Simulation summary

We ran r2SCAN+rVV10 on the etch step (*Ge)GeBr3 + HBr(g) → *GeH + GeBr4(g) (HBr breaking the last Ge-Ge back bond; once the site has reacted with 2 Br2) on Br-terminated Ge(100)-(2×1) (one Br per dimer atom) (1.28 nm² surface cell) (remark: includes the strain of a crowded layer; its k-points omit Γ, so the gap may be too wide; may include the relief of strain in an etched pit; other bonds change too) and found that its highest occupied level of the slab (after the step, with any gaseous product gone, relative to vacuum) is -6.10 eV and its lowest unoccupied level of the slab (after the step, with any gaseous product gone, relative to vacuum) is -4.71 eV. We ran DFT (r2SCAN) on zinc(II) oxide [P63mc] (B4 structure, biaxial tension with ε_xx = ε_yy and σ_zz = 0, z ⊥ (10-10)) and found that its strain normal to the plane (at 12% biaxial strain) is -12.0 %. We ran PBEsol ΔSCF on r2SCAN+rVV10 geometries on an N atom (bonded to 2 C and Hf, and to Ta of the surface; N-C 1.47 Å, N-Hf 2.29 Å, N-surface Ta 2.30 Å; one of 2 alike) of intact adsorbed Hf(NMe2)4 on structurally distorted (100)-oriented cubic TaN with a bare surface (coverage 0.65 × 10¹⁴ cm⁻²) (remark: its lab check passed, but had no case like this; the thin slab distorts; the surface is metastable, as it has a lower form; the slab is probably too thin, so it may be 0.4 eV off; the hole is probably overscreened in this small cell) and found that its core-level N 1s binding energy (from the Fermi level, calibrated to one measured line) is 399.27 eV and its core-level N 1s binding-energy shift (relative to the substrate's own line) is 0.63 eV. When aqueous [WO(H3SiO4)(OH)2(H2O)2] (distorted octahedral, doublet, ligand bound by 1 O, protonated at O ×3; ligand, in any protonation state: silicate) is calculated with B3LYP-D4/C-PCM with no outer waters, the O-H bond length of the most positive H is 0.972 Å, the zero-point energy is 334.4 kJ/mol and the coordination number of W is 6. When a Cl atom (in Cl4H3N2Si2; bonded to Si; one of 4 alike) of the adsorbed product of the step N-Si(SiCl3)Cl2* + N2H4 → N-Si(SiCl3)Cl(NHNH2)* + HCl (earlier: Si2Cl6 binds at N-H and loses Cl as HCl; SiCl3 = trichlorosilyl) on β-Si3N4(0001) with 6.0 NH2 and 6.0 NH per nm² (coverage 0.67 per nm²) is calculated with HSE06 ΔSCF on r2SCAN+rVV10 geometries (remark: its lab check passed, but had no case like this; the product may have lower forms), the core-level Cl 2p3/2 binding energy (from the vacuum level of the adsorbate-free surface, calibrated to one measured line) is 204.65 eV. We ran r2SCAN molecular dynamics on the recoil ejection of Cl from the surface of Si0.5Ge0.5(100)-(2×1), with one H on each dimer atom, then modified (added HCl: 4.9 per nm²) (kick along the outward normal to the Cl atom, which has 1 Cl-Si bond to the surface and is outermost, 1.22 nm² cell at 0 K, one trajectory after a recoil of 4.294 eV, the departing fragment being the kicked atoms with any ligands that hung on them, less any that have broken away) and found that its rise of the departing fragment (at 10.64 fs) is 0.50 Å, its rise of the departing fragment (at 23.37 fs) is 1.02 Å, its rise of the departing fragment (at 38.77 fs) is 1.51 Å, its rise of the departing fragment (at 80.57 fs) is 2.01 Å and its rise of the departing fragment (at 131.17 fs) is 2.50 Å. When a S-for-O substitution paired with a Lu-for-Hf substitution (S_O–Lu_Hf) in monoclinic hafnium dioxide [P21/c] (charge 0, spin 1/2, on the O site with 3 Hf at a mean 2.08 Å, about C1 symmetry, nucleus: O with 3 Hf at 2.08 to 2.15 Å, 2.57 Å from the atom with the most spin) is calculated with r2SCAN on HSE06 geometries (remark: this charge is never the stable one; in a test radical the isotropic part was over 25% off the all-electron value), the isotropic ¹⁷O hyperfine coupling a is -8.33 MHz and the axial ¹⁷O hyperfine coupling b (A∥ = a + 2b) is -5.72 MHz. When an O atom (of a hydroxyl; neighbours Ga at 1.81 Å (which has 4 O), Ga at 1.90 Å (4 O); H at 1.016 Å; 1.02 Å from the defect) at interstitial H (charge -1; as a hydroxyl; nearest metals Ga at 2.4 Å, Ga at 2.6 Å, Ga at 2.6 Å, In at 2.7 Å and In at 3.4 Å) in non-crystalline In-Ga oxide of metal composition In:Ga = 1:1 is calculated with r2SCAN ΔSCF (remark: a learned potential made the glass; metals trap two of the electrons, and in HSE06 such forms are almost never as stable as charge +1; without the cell's charged background, about 0.2 eV higher per unit of positive charge), the core-level O 1s binding-energy shift (relative to its element's mean in the defect-free film) is 1.81 eV. When the band of the Zn-C stretch of CH2 bonded to C and Zn (mixed with the Ga-O stretch of O bonded to Ga, In and Zn; one mode per cell) at the reacting site after the step O-H* + ZnEt2 → O-ZnEt* + C2H6 on amorphous InGaZnO4 with 6.9 OH/nm² (cell area 1.2 nm²) is calculated with r2SCAN+rVV10 (remark: one small patch, and a learned potential made the glass; the product may have lower forms), the mean length of the stretching bonds is 1.928 Å. When the gas-phase reaction of Ir(hfac)(CO)2 with Si2H6 to give Ir(SiH3)2(hfac)(CO)2 (hfac: hexafluoroacetylacetonate) is calculated with ωB97M-V//ωB97X-D3(BJ) (remark: this method missed its lab check on transition metals' reaction enthalpies), the reaction enthalpy at 298 K is -85.7 kJ/mol, the Gibbs energy of reaction at 100 °C and 1 bar is -25.1 kJ/mol, the Gibbs energy of reaction at 200 °C and 1 bar is -8.1 kJ/mol, the Gibbs energy of reaction at 300 °C and 1 bar is 8.8 kJ/mol and the Gibbs energy of reaction at 400 °C and 1 bar is 25.6 kJ/mol. When the gas-phase abstraction channel Co(tmeda)Cl2 + O → Co(CH3N(CH2)CH2CH2N(CH3)CH3)Cl2 + OH (tmeda: tetramethylethylenediamine) is calculated with r2SCAN-D4//ωB97X-D3(BJ) (remark: the same calculation in ωB97M-V missed its lab check on transition metals' reaction enthalpies; spin-contaminated), the reaction enthalpy at 298 K is -123.1 kJ/mol. We ran DD-PBE0 on HSE06 geometries on Si on Ge's site next to a vacancy of Ge in rutile GeO2 [P42/mnm] (charge -3, spin 1/2, about C1 symmetry, nucleus: Ge with 6 O at 1.86 to 1.91 Å, 4.37 Å from the atom with the most spin) (remark: the isotropic part lacks core polarization) and found that its isotropic ⁷³Ge hyperfine coupling a is 0.72 MHz and its axial ⁷³Ge hyperfine coupling b (A∥ = a + 2b) is -0.03 MHz. We ran r2SCAN+rVV10 on adsorption structure of SiH2Cl2 on bare, non-hydroxylated m-ZrO2(001) (molecular adsorption, coverage 0.93 nm⁻²) (remark: the surface is metastable, as it has a lower form; at best metastable, as a reacted form is lower in r2SCAN+rVV10; a bond of the surface opens) and found that its net Bader charge on the adsorbate is 0.13 e and its vacuum level shift on adsorption is 0.07 eV. We ran RPBE//rev-vdW-DF2 on the reaction Ta(CH3)3Cl2* → Ta(CH3)3Cl* + Cl* on Al-terminated Al3Ta(110) precovered with 5.0 C2H5 per nm² (1.4 nm² cell) (remark: the barrier may be too high, as the path starts above the reactants' lowest state; the layer rearranges into a higher form than its reference, and a lower one may exist; the reactant is unbound in this method, so this means little) and found that its activation barrier from the adsorbed reactant is 1.75 eV. When a C atom (in C12H14O3Y; bonded to H, O, 2 C and Y) of the adsorbed product of the step O-Y(MeCp)2* + O3 → O-Y(MeCp)(MeCpO3)* (earlier: Y(MeCp)3 binds at O-H and loses MeCp as MeCpH) on (101)-oriented α-cristobalite SiO2 with a single-silanol surface concentration of 4.9 × 10¹⁴ cm⁻² (coverage 0.61 × 10¹⁴ cm⁻²) is calculated with r2SCAN ΔSCF on r2SCAN+rVV10 geometries (remark: its lab check passed, but had no case like this; the product may have lower forms), the core-level C 1s binding energy (from the vacuum level of the adsorbate-free surface, calibrated to one measured line) is 291.59 eV. We ran hybrid DFT (HSE06) on a Ga dangling bond (backed by two As and one O) with Si in place of the Ga near the interface of Al2O3 on cation-terminated In0.5Ga0.5As(001) (in the In0.5Ga0.5As layer, 0.3 Å from its lower cation-terminated (001) boundary with Al2O3 (interface 2)) (remark: one site in one model; this method missed its lab check) and found that its transition level above valence band of In0.5Ga0.5As (+2/+1) is 0.26 eV. When Si2H6* dissociation to 2 SiH3* on Si-terminated C54-phase TiSi2(111) with a C6H6 coverage of 1.7 nm⁻² (surface cell area 1.82 nm²) is calculated with harmonic transition-state theory on r2SCAN+rVV10//rev-vdW-DF2 (remark: the same calculation in rev-vdW-DF2 missed its lab check on clean surfaces' barriers; the saddle is mainly another motion than the bond's breaking; further bonds break past the saddle), the log10 of the backward rate constant in s⁻¹ (300 °C, per site at unit coverages) is 9.3 and the log10 of the reaction probability per collision from the gas (300 °C, if the layer doesn't block it) is 0.0. When the aqueous cleavage of the Zr-O bond of Zr(OH)3-OZr(OH)3 (a cluster model of ZrO2) by OH⁻ (no further explicit waters, etchant at 1 mol/L, hydrolysis) is calculated with PBE0-D3(BJ)/SMD//B3LYP-D4 (remark: this method missed its lab check; the change with temperature is unreliable; the metal has fewer neighbors than in many solids, so may react far more easily than its film; the metal may hold too few waters; with so few waters the barrier may be far off; ωB97M-V's barriers on metals are below measured ones; forms with a further bridge, which can be much lower, were left out), the log10 of the Eyring rate per bond in s⁻¹ (80 °C, 1 mol/L of etchant) is 1.8. When Si on the C site paired with an As-for-Si substitution (Si_C–As_Si) in 4H-carborundum [P63mc] (4H polytype, charge 0, spin 1/2, on the hexagonal site of C and the quasi-cubic site of Si, about Cs symmetry, nucleus: C with 3 Si at 1.87 to 1.88 Å and 1 As at 1.97 Å, 1.97 Å from the atom with the most spin, mean of 2 alike) is calculated with hybrid DFT (HSE06) (remark: this charge is never the stable one), the principal ¹³C hyperfine value (smallest in size) is 65.2 MHz, the principal ¹³C hyperfine value (middle in size) is 65.6 MHz, the principal ¹³C hyperfine value (largest in size) is 94.3 MHz and the core-polarization part of the isotropic ¹³C hyperfine coupling is -9.79 MHz. We ran rev-vdW-DF2 on an ordered monolayer of the phosphonic acid C11H25O4P (R-PO(OH)2 → RPO3H* + ½ H2, R = 11-hydroxyundecyl) on Pt(111) (clean surface) (surface density 5 molecules per nm², 1 in each cell) (remark: not checked against measurements) and found that its work function of the uncoated surface is 5.98 eV. When InAs (F-43m) with Ca on 6.25% of the In sites (1.1×10²¹ cm⁻³) (periodic array of neutral dopants, at the undoped r2SCAN+rVV10 lattice, no spin-orbit coupling) is calculated with TASK on r2SCAN geometries (remark: not checked against measurements), the Fermi level below the valence band edge (undoped host with as many holes in jellium) is 0.290 eV. We ran r2SCAN-D4/SMD//B3LYP-D4 on Zn-Te bond breaking by HF(aq) in ZnTe modeled as a Zn(OH)(H2O)2-TeH cluster (3 additional explicit H₂O, etchant at 1 mol L⁻¹, path starting with binding of the new group at the metal center) (remark: this method missed its lab check; a structure keeps a stray imaginary mode; the metal has fewer neighbors than in many solids, so may react far more easily than its film; the metal may hold too few waters; ωB97M-V's barriers on metals are below measured ones) and found that its Gibbs energy barrier at 25 °C (largest rise from the reactants or any minimum reached first) is 50.6 kJ/mol and its log10 of the Eyring rate per bond in s⁻¹ (25 °C, 1 mol/L of etchant) is 3.9. We ran r2SCAN with a full core hole on an O atom (neighbours Ga at 1.88 Å (which has 5 O), Ga at 1.89 Å (4 O), In at 2.09 Å (6 O), Zn at 2.27 Å (5 O)) in amorphous oxide with a metal composition of In:Ga:Zn = 2:3:1 (sample 8, generated by quenching, no defect introduced, smeared by 1 eV, energy axis anchored to the peak position measured for ZnO) (remark: not checked against measurements; a learned potential made the glass) and found that its peak cross-section of the O K-edge absorption (1st of 3 peaks) is 1.03 Mb, its peak cross-section of the O K-edge absorption (2nd of 3 peaks) is 0.97 Mb and its peak cross-section of the O K-edge absorption (3rd of 3 peaks) is 0.43 Mb. We ran HSE06 ΔSCF on r2SCAN geometries on an O atom (of a hydroxyl; neighbours Ga at 1.96 Å (which has 5 O), In at 2.18 Å (6 O), In at 2.60 Å (4 O); H at 0.979 Å; 0.98 Å from the defect) at interstitial H (charge -1; as a hydroxyl; nearest metals Ga at 2.5 Å, In at 2.7 Å, Ga at 3.1 Å, In at 3.2 Å and Ga at 3.2 Å) in non-crystalline In-Ga oxide of metal composition In:Ga = 1:2 (remark: a learned potential made the glass; the structure isn't a minimum in HSE06; metals trap two of the electrons, and in HSE06 such forms are almost never as stable as charge +1; includes a lasting rearrangement of the glass; without the cell's charged background, about 0.2 eV higher per unit of positive charge) and found that its core-level O 1s binding-energy shift (relative to its element's mean in the defect-free film) is 0.72 eV. When an O atom (bonded to 4 Zn; 3.37 Å from the defect) at an O vacancy holding one H (charge -1; as H on metal; the missing O was bonded to 2 In and 2 Zn; nearest metals Zn at 2.1 Å, In at 2.2 Å, In at 2.3 Å, Zn at 2.8 Å and Zn at 3.0 Å) in amorphous In-Zn oxide (In:Zn = 1:3) is calculated with HSE06 on r2SCAN geometries (remark: such values missed their lab check; a learned potential made the glass; it may ionize in a larger cell; metals trap two of the electrons, and in HSE06 such forms are almost never as stable as charge +1; the sign means little, as η is near 1), the quadrupole coupling C_Q of ¹⁷O is -1.22 MHz. When an O atom (bonded to 2 In and 2 Zn; 3.03 Å from the defect) at interstitial H (charge -1; as H on metal; nearest metals In at 1.9 Å, Zn at 2.0 Å, In at 2.2 Å, In at 3.0 Å and In at 3.4 Å) in non-crystalline In-Zn oxide of metal composition In:Zn = 1:1 is calculated with HSE06 on r2SCAN geometries (remark: such values missed their lab check; a learned potential made the glass; usually not the lowest form at this charge; includes a lasting rearrangement of the glass), the quadrupole coupling C_Q of ¹⁷O is 3.01 MHz. When the gas-phase protolysis Ir(acac)(cod) + (CH3)3CNH2 → Ir((CH3)3CNH)(cod) + Hacac (Hacac: acetylacetone (enol), acac: acetylacetonate, cod: 1,5-cyclooctadiene) is calculated with collision-limit rate theory on ωB97M-V//ωB97X-D3(BJ) (remark: this method missed its lab check on rates; no saddle was found, and the real rate may be far lower), the log10 of an upper bound on the rate constant in cm³ molecule⁻¹ s⁻¹ (100 °C, high-pressure limit) is -30.0, the log10 of an upper bound on the rate constant in cm³ molecule⁻¹ s⁻¹ (200 °C, high-pressure limit) is -25.5, the log10 of an upper bound on the rate constant in cm³ molecule⁻¹ s⁻¹ (300 °C, high-pressure limit) is -22.5 and the log10 of an upper bound on the rate constant in cm³ molecule⁻¹ s⁻¹ (400 °C, high-pressure limit) is -20.5. We ran DFT (r2SCAN) on an Y-for-Si substitution (Y_Si) in pentatitanium trisilicide [P63/mcm] and found that its magnetic moment of Y is 0.09 μB, its relaxation volume is 14.3 Å³, its shortest Y-Ti distance is 2.68 Å and its shortest Y-Si distance is 2.96 Å. When initially bare GaN(10-10), after adsorbing 12.2 Cl per nm² (0.99 nm² cell) is calculated with rev-vdW-DF2//r2SCAN+rVV10 (remark: a rebuilt layer, which a real surface needn't reach), the shift of the vacuum level from the unmodified surface (against the potential deep in the slab) is 1.61 eV. We ran DD-PBE0 on HSE06 geometries on a Mn-for-B substitution (Mn_B) in cubic boron nitride (charge -1, spin 5/2, about Td symmetry, nucleus: B with 4 N at 1.56 to 1.57 Å, 4.42 Å from the atom with the most spin, mean of 12 alike) and found that its isotropic ¹¹B hyperfine coupling a is 0.03 MHz, its axial ¹¹B hyperfine coupling b (A∥ = a + 2b) is 0.27 MHz, its quadrupole coupling eQVzz/h of ¹¹B is -0.14 MHz and its net spin on the atom (in its Voronoi cell) is 0.001 electrons. We ran DFT (r2SCAN) on diffusion of the pair of substitutional P and a vacancy on Co sites along the Σ5 (310)[001] symmetric tilt grain boundary in fluorite CoSi2 (remark: not checked against measurements; the defect's lowest form includes an antisite, and might come apart; a path might leave an antisite behind; a lower path may exist) and found that its migration barrier (along [001]) is 4.42 eV, its migration barrier (along [1-30]) is 5.15 eV, its migration barrier in the easiest direction minus the bulk's is 2.14 eV and its migration barrier in the easiest direction minus the bulk's, plus the segregation energy is -0.82 eV. When the reaction Rh(hfac)(CO)2(g) + 7/4 O3(g) → Rh(s) + 5/4 CF4(g) + 23/4 CO(g) + 7/4 O2(g) + HF(g) (hfac: hexafluoroacetylacetonate) is calculated with ωB97M-V with measured sublimation enthalpies (remark: this method missed its lab check), the reaction enthalpy at 298 K is -5.57 eV.